crystal & symmetry & system & theory & result \\
\hline
β-tin silicon & - & [110] axis strained uniaxially by -2.4% & PET-OMAD-S (machine-learned potential) & ΔE vs. the undeformed cell 4.725 meV/atom; σ$_{uniaxial}$ (tensile > 0) -4.207 GPa \\
ZrSiC2 & P63mc & - & PBE & volume 13 A^3/atom \\
ScTiCu2 & P4/mmm & - & PBE+D2 & net magnetization 0.2 μ_B/atom \\
La$_{2}$YAl$_{3}$O$_{9}$ & P4/mmm, #123 & -0.75% (001) biaxial strain & MACE-MPA-0 (machine-learned potential) & ΔE vs. the undeformed cell 1.428 meV/atom; mean in-plane stress (negative in compression) -2.848 GPa \\
ZrPt2SnS8 & P2 & - & rev-vdW-DF2 & ⟨d⟩ from the Pt site to its 6 NNs 2.415 Å \\
ordered Ba$_{0.5}$Ca$_{0.5}$ZrO$_{3}$ & P4/mmm, #123 & same cell size and shape as BaSrZr$_{2}$O$_{6}$ & PBE & calculated energy gap 3.2 eV \\
Fe$_{2}$PtPd & Pmm2, #25 & non-spin-polarized & PBEsol & volume 12 A^3/atom \\
rock-salt tin telluride & Fm$\bar{3}$m, #225 & +2% (001) biaxial strain & PBEsol & lowest optical phonon frequency at Γ (imaginary shown as negative) -31.74 cm⁻¹ \\